Computed values

compound & system & method & remark & peak restoring force F$_{max}$ on the ejecting fragment [eV/Å] & fragment rise at F$_{max}$ [Å] \\
\hline
reconstructed OH-terminated amorphous InGaZnO$_4$ after substitution of OH by Cl at an areal density of 3.4 nm⁻² & recoil ejection of InCl from the surface, kick along the outward normal to the group InCl as a whole, which has 4 In-O bonds to the surface and whose In lies 1.89 Å below the highest atom, 1.16 nm² cell at 0 K, one trajectory after a recoil of 14.02 eV, the departing fragment being the kicked atoms with any ligands that hung on them, less any that have broken away & r2SCAN molecular dynamics & a learned potential made the glass & 4.44 & 2.20 \\